First-principles data

formula, system, functional, remark, result
"AlN in the flat-layer P6_3/mmc-type hexagonal structure (planarity imposed), cation sites 6.25% occupied by Si and 2.08% vacant for charge neutrality", "on a wurtzite-phase (0001) template at -3% epitaxial strain, single quasirandom Al44Si3N48 supercell", LDA, the same calculation in HSE06 missed its lab check, calculated band gap (counting any defect levels) 3.61 eV
antipolar orthorhombic (Pbca) HfO2 with Ca on 6.25% of the cation sites and compensating vacancies on 3.12% of the O sites, "clamped to the polar phase's (001) plane at +2% biaxial strain, in its own lowest orientation, one quasi-random Hf30Ca2O62 cell", GGA-PBEsol, not checked against measurements, calculated band gap (counting any defect levels) 3.76 eV
perovskite CaTiO3 with 1 Zn and 2 Nb both substituting for Ti per 8 formula units, "space group P1, fully optimized lattice, most stable atomic arrangement found", GGA-PBEsol, not checked against measurements, calculated band gap 1.69 eV
"indium-doped ZrO2 in the polar Pca2_1 phase, In on 6.25% of cation sites with compensating V_O on 1.56% of O sites", "in-plane cell vectors of the polar phase's (001) plane scaled by -2% biaxial strain, own orientation of lowest energy, one special quasi-random Zr30In2O63 cell", HSE06 on r2SCAN+rVV10 geometries, not checked against measurements, calculated band gap (counting any defect levels) 4.95 eV
"HfO2 (polar orthorhombic, No. 29) doped with Ba and Mo on 6.25% and 6.25% of the cation sites respectively", "stress-free, single Hf28Ba2Mo2O64 special quasirandom structure, lowest-barrier path found without constraints for polarization reversal in 32 formula units", HSE06 on r2SCAN+rVV10 geometries, the saddle is unconfirmed, calculated band gap (at the transition state) 3.22 eV
wurtzite-structure Al0.75Sc0.25N containing 8.33 at.% magnesium and 8.33 at.% zirconium relative to total cations, "zero pressure, single Al28Sc12Zr4Mg4N48 SQS realization, uniform (no nucleation or domain walls) switching through the layered hexagonal structure", HSE06 on r2SCAN+rVV10 geometries, -, calculated band gap (at the transition state) 2.56 eV
"strontium-doped Hf0.5Zr0.5O2 in the polar Pca2_1 phase, Sr on 3.12% of cation sites with compensating V_O on 1.56% of O sites", "(111) epitaxial film, +1% biaxial strain, alloy modeled by one Zr16Hf15SrO63 SQS, polarization reversal of 32 formula units along the lowest path found without constraints", HSE06 on r2SCAN+rVV10 geometries, -, calculated band gap (at the transition state) 5.58 eV
"ZrO2 (polar orthorhombic, No. 29) doped with La and W on 6.25% and 3.12% of the cation sites respectively", "fully relaxed, single Zr29La2WO64 SQS", HSE06 on r2SCAN+rVV10 geometries, not checked against measurements, calculated band gap (counting any defect levels) 4.05 eV
bilayer of GaSe-type Ga2SSe (S-Ga-Ga-Se from the bottom) on SnS2 in AbC AccA stacking, "site letters run upward, cations lowercase and anions uppercase, layers constrained to equal in-plane lattice constants", HSE06 on r2SCAN+rVV10 geometries, not checked against measurements, calculated band gap 1.66 eV
antipolar orthorhombic (Pbca) HfO2 with Sc on 6.25% of the cation sites and compensating vacancies on 1.56% of the O sites, "clamped to the polar phase's (001) plane at -1% biaxial strain, in its own lowest orientation, one quasi-random Hf30Sc2O63 cell", GGA-PBEsol, not checked against measurements, calculated band gap (counting any defect levels) 3.59 eV
tetragonal (P42/nmc) ZrO2 with Al on 6.25% of the cation sites and W on 3.12% of the cation sites, "stress-free, one quasi-random Zr29Al2WO64 cell", HSE06 on r2SCAN+rVV10 geometries, "not checked against measurements; the tetragonal cell is distorted, and is tetragonal only on average", calculated band gap (counting any defect levels) 4.44 eV
"zb-GaN:Mg,Sn with Mg on 12.5% and Sn on 12.5% of cation sites", "fully relaxed, single Ga36Mg6Sn6N48 SQS", HSE06 on r2SCAN+rVV10 geometries, this method missed its lab check, calculated band gap (counting any defect levels) 2.27 eV
Ce-doped polar orthorhombic HfO2 (Pca2₁) with Ce on 12.5% of cation sites, "Hf28Ce4O64 SQS (one configuration), (111) film strained biaxially by 0%, collective polarization reversal, anions crossing the cation planes, Pbcm-mediated", HSE06 on r2SCAN+rVV10 geometries, -, calculated band gap (at the transition state) 3.79 eV
perovskite (BaZrO3)_8 containing 1 Zr-site Ta and 1 O-site N, "space group P4, fully optimized lattice, most stable atomic arrangement found", LDA, not checked against measurements, calculated band gap 2.39 eV
"magnesium-doped Hf0.75Zr0.25O2, monoclinic P21/c polymorph, 3.12% cation-site substitution, 1.56% of O sites vacant as compensation", "fully relaxed, single Hf23Zr8MgO63 SQS", r2SCAN+rVV10, not checked against measurements, calculated band gap (counting any defect levels) 4.06 eV
La-doped wurtzite ZnO with La on 4.17% of cation sites and charge-compensating vacancies on 2.08% of cation sites, "stress-free, single Zn45La2O48 special quasirandom structure, lowest-barrier path found without constraints for polarization reversal in 48 formula units", HSE06 on r2SCAN+rVV10 geometries, -, calculated band gap (at the transition state) 2.76 eV
Ti-doped polar orthorhombic HfO2 (Pca2₁) with Ti on 6.25% of cation sites, "in-plane cell vectors of the polar phase's (111) plane scaled by -2% biaxial strain, own orientation of lowest energy, one special quasi-random Hf30Ti2O64 cell", r2SCAN+rVV10, not checked against measurements, calculated band gap (counting any defect levels) 3.44 eV
"ZnO in the flat-layer P6_3/mmc-type hexagonal structure (planarity imposed), cation sites 4.17% occupied by Y and 2.08% vacant for charge neutrality", "fully relaxed, single Zn45Y2O48 SQS", r²SCAN, the same calculation in HSE06 missed its lab check, calculated band gap (counting any defect levels) 1.50 eV
t-phase Hf0.5Zr0.5O2 (P42/nmc) doped with 3.12% La (cation-site basis) and 1.56% H (anion-site basis), "fully relaxed, single Zr16Hf15LaO63H SQS", HSE06 on r2SCAN+rVV10 geometries, not checked against measurements, calculated band gap (counting any defect levels) 5.63 eV
"sodium-doped ZrO2 in the polar Pca2_1 phase, Na on 6.25% of cation sites with compensating V_O on 4.69% of O sites", "fully relaxed, single Zr30Na2O61 SQS", HSE06 on r2SCAN+rVV10 geometries, not checked against measurements, calculated band gap (counting any defect levels) 5.15 eV
a bilayer of WSSe (Se-W-S from the bottom) on WSSe (S-W-Se from the bottom) in AbA BcB stacking, "at +2% biaxial strain, sites lettered from the bottom, anions in capitals", LDA, not checked against measurements, calculated band gap 1.20 eV
wurtzite ZnO with Mn on 4.17% of the cation sites, "stress-free, one quasi-random Zn46Mn2O48 cell", HSE, this method missed its lab check, calculated band gap (counting any defect levels) 1.86 eV
antipolar orthorhombic (Pbca) ZrO2 co-doped with 6.25 cat.% Sr and 6.25 cat.% W, "fully relaxed, single Zr28Sr2W2O64 SQS", HSE06 on r2SCAN+rVV10 geometries, not checked against measurements, calculated band gap (counting any defect levels) 3.87 eV
polar orthorhombic (Pca21) ZrO2 with Ti on 12.5% of the cation sites, "(111) film at -2% biaxial strain, one quasi-random Zr28Ti4O64 cell, uniform polarization reversal with oxygen crossing the cation planes, through Pbcm", HSE06 on r2SCAN+rVV10 geometries, -, calculated band gap (at the transition state) 4.71 eV